Calculated properties

amorphous indium-zinc oxide (1:1 In:Zn), metal with a share of the trapped electrons at interstitial H (charge -1; with two electrons trapped on metals); LAK ΔSCF on r2SCAN geometries (remark: not checked against measurements; a learned potential made the glass; most sites may ionize in a larger cell; some sites aren't minima in HSE06; most sites include a lasting rearrangement of the glass; most sites are probably less stable than at charge +1); site-to-site variation (1σ) in the In 3d core-level shift across the 21 sites where the atom in question is In: 0.24 eV
amorphous phase of InGaZnO$_4$ (270 K/ps quench), metal atom (of those within 4 Å) whose 1s level changes most at an O vacancy (charge +2); r2SCAN ΔSCF (remark: not checked against measurements; a learned potential made the glass; some sites aren't minima in HSE06; some sites include a lasting rearrangement of the glass); site-to-site variation (1σ) in the In 3d core-level shift across the 13 sites where the atom in question is In: 0.26 eV
a-InGaZnO (In:Ga:Zn = 2:1:3), metal atom (of those within 4 Å) whose 1s level changes most at an O vacancy (charge +2); LAK ΔSCF on r2SCAN geometries (remark: not checked against measurements; a learned potential made the glass); site-to-site variation (1σ) in the In 3d core-level shift across the 4 sites where the atom in question is In: 0.29 eV
a-InGaZnO (In:Ga:Zn = 1:1:2), metal atom (of those within 4 Å) whose 1s level changes most at interstitial H (charge +1); HSE06 ΔSCF on r2SCAN geometries (remark: not checked against measurements; a learned potential made the glass; some sites include a lasting rearrangement of the glass); site-to-site variation (1σ) in the In 3d core-level shift across the 4 sites where the atom in question is In: 0.12 eV; site-to-site variation (1σ) in the Zn 2p core-level shift across the 12 sites where the atom in question is Zn: 0.33 eV